Th3Bi4 (space group I-43d) by r2SCAN meta-GGA => volume per atom 32.2 Å3/atom